r2SCAN+U+rVV10 run on CrFeMgO₄ (Imma, orthorhombic) finished: total magnetic moment per atom = 0.29 μB/atom